Compound  System  Method  Remark  ⁶¹Ni anisotropic hyperfine interaction constant b (A_∥ = a + 2b) [MHz]
diamond (C)  substitutional nickel impurity, charge -1, spin 3/2, about Td symmetry, nucleus: Ni with 4 C at 1.77 Å, part of the defect and with the most spin  r²SCAN on HSE06 geometries  transition-metal guests' couplings missed their lab check; the orbital term is left out, and may be large  0.00